Simulation summary

At the r2SCAN+U level, SrCa7Mn5Ti3O22 [P1] shows a ΔH$_{f}$ of -2.87 eV/atom. According to DFT-r2SCAN, TiMoB$_{4}$ [Immm] has a ΔH$_{f}$ of -0.74 eV/atom. At the r2SCAN+U level, Rb$_{3}$Pu(PO$_{4}$)$_{2}$ [C2/m] shows a ΔH$_{f}$ of -2.78 eV/atom. According to r2SCAN+rVV10, InAt [Cmcm] has a ΔH$_{f}$ of -0.39 eV/atom. According to r2SCAN+rVV10, C13H16N2O2S [P-1] has a ΔH$_{f}$ of -0.20 eV/atom. At the r2SCAN+rVV10 level, C$_{24}$H$_{30}$N$_{6}$O$_{6}$S$_{4}$ [P$\bar{1}$] shows a ΔH$_{f}$ of -0.27 eV/atom. According to DFT-r2SCAN, Sr$_{2}$Ag$_{3}$AuZn$_{4}$ [P$\bar{4}$m2] has a ΔH$_{f}$ of -0.28 eV/atom. At the r2SCAN+rVV10 level, C$_{6}$H$_{17}$Cl$_{2}$N$_{3}$O$_{5}$Pt [P$\bar{1}$] shows a ΔH$_{f}$ of -0.54 eV/atom. At the DFT-r2SCAN level, BaPtGa [P213] shows a ΔH$_{f}$ of -0.92 eV/atom. At the r2SCAN+rVV10 level, C$_{13}$H$_{16}$O$_{4}$S$_{2}$ [P2$_{1}$] shows a ΔH$_{f}$ of -0.23 eV/atom. According to r2SCAN+rVV10, RbLiNbCl$_{6}$ [P$\bar{3}$1c] has a ΔH$_{f}$ of -1.87 eV/atom. According to r2SCAN+rVV10, SrSnGeBr6 [P42nm] has a ΔH$_{f}$ of -1.21 eV/atom. According to DFT-r2SCAN, BaMgInGa$_{2}$ [I$\bar{4}$m2] has a ΔH$_{f}$ of -0.49 eV/atom. At the DFT-r2SCAN level, Pt$_{2}$CuGe$_{4}$ [R$\bar{3}$m] shows a ΔH$_{f}$ of -0.21 eV/atom. At the r2SCAN+rVV10 level, Cs$_{3}$CoO$_{2}$ [Pnma] shows a ΔH$_{f}$ of -1.23 eV/atom. According to DFT-r2SCAN, Y$_{6}$InS$_{4}$ [Cmcm] has a ΔH$_{f}$ of -1.81 eV/atom. At the DFT-r2SCAN level, Ta$_{4}$GeB$_{3}$ [P6$_{3}$/mmc] shows a ΔH$_{f}$ of -0.64 eV/atom. According to DFT-r2SCAN, Ba$_{16}$Pt$_{3}$Au$_{5}$ [Cm] has a ΔH$_{f}$ of -0.63 eV/atom. At the DFT-r2SCAN level, CaCu$_{4}$Al [Cmmm] shows a ΔH$_{f}$ of -0.21 eV/atom. At the DFT-r2SCAN level, Ba4In2F [I4/mmm] shows a ΔH$_{f}$ of -1.18 eV/atom. At the DFT-r2SCAN level, KY(SeO$_{3}$)$_{2}$ [Pnma] shows a ΔH$_{f}$ of -1.94 eV/atom. According to DFT-r2SCAN, LiYAc2S5 [Cmc21] has a ΔH$_{f}$ of -2.34 eV/atom. At the r2SCAN+U level, Zn$_{2}$FeWO$_{6}$ [P2$_{1}$/c] shows a ΔH$_{f}$ of -1.82 eV/atom. At the DFT-r2SCAN level, TlBa$_{2}$LaCu$_{2}$O$_{7}$ [Pmm2] shows a ΔH$_{f}$ of -2.05 eV/atom. At the r2SCAN+U level, FrEuW$_{2}$O$_{8}$ [C2/c] shows a ΔH$_{f}$ of -2.51 eV/atom. At the DFT-r2SCAN level, CoGe13Si17P [Pm] shows a ΔH$_{f}$ of 0.04 eV/atom. According to r2SCAN+rVV10, KCuP$_{2}$Se$_{5}$ [P2$_{1}$/c] has a ΔH$_{f}$ of -0.44 eV/atom. According to DFT-r2SCAN, Hf$_{3}$Zr$_{3}$FeSn$_{2}$ [P$\bar{6}$2m] has a ΔH$_{f}$ of -0.32 eV/atom. At the DFT-r2SCAN level, Sr3Rh2O6 [R-3c] shows a ΔH$_{f}$ of -2.10 eV/atom. At the DFT-r2SCAN level, LiBaB$_{9}$O$_{15}$ [R3c] shows a ΔH$_{f}$ of -2.70 eV/atom. At the r2SCAN+rVV10 level, SrYbI4 [P2/m] shows a ΔH$_{f}$ of -1.83 eV/atom. According to DFT-r2SCAN, ZrTaNb$_{2}$ [Fm$\bar{3}$m] has a ΔH$_{f}$ of 0.09 eV/atom.